r²SCAN predicts that a (100)-oriented Ti2FeSi2 surface (P4/mbm) (12.0 Å film) (remark: doubtful) has a work function of 4.02 eV.
GGA-PBEsol gives GaAlIn4As4Sb2 (C2/m) a ΔEf of -0.05 eV/atom.
GGA-PBEsol predicts that a (110)-oriented Mo2WTa3 surface (P4/mmm) (6.8 Å film) has a calculated band-gap energy of 0.00 eV.
r²SCAN gives the (110) surface of Hf5CoZn4 (P4/mmm) (9.1 Å film) a ⟨dNN⟩ of 2.747 Å, a film thickness (nucleus to nucleus) of 7.092 Å and a minimum nearest-neighbour distance of 2.488 Å.
r²SCAN+D3(BJ) gives Ge-site Si (next to 4 Ge and 4 Zr) in AuZrGe2 (P4/nmm) (1 in 16) a N(E) within ~0.4 eV of EF of 0.409 states/eV per atom.
WC predicts that Hf substituting for Ti (8-fold site) in Ti5Si3 (P63/mcm) (1 in 30) (remark: doubtful: it includes the strain energy of another functional's geometry) has a substitution energy of 0.62 eV.
r²SCAN+SOC gives a (100)-oriented RhCuLaGe2 surface (I-4m2) (8.4 Å film) (remark: doubtful: it includes the strain energy of another functional's geometry) a surface energy per unit area of 1.24 J/m².
PET-MAD-S 1.6 (machine-learned potential) predicts that SnZn2Sc2 (P4/mbm) has a volume of 19.6 A^3/atom.